kesterite Ag2ZnSnTe4, Sn on the Zn site, under the most favorable growth conditions for the defect by r2SCAN+rVV10 with HSE06 band edges (remark: further charges may be stable) → defect formation energy with EF halfway between the VBM and CBM 1.18 eV